Mo₂As₂P (space group Cm) / HISS / calculated E_gap: 0.00 eV
NiPt₅Al₂ (space group I4/mmm) / PBEsol+DMFT / largest lasting magnetic moment of any d shell in the paramagnetic regime: 0.451 μ_B / largest instantaneous d-shell magnetic moment: 1.042 μ_B / quasiparticle mass enhancement: 1.590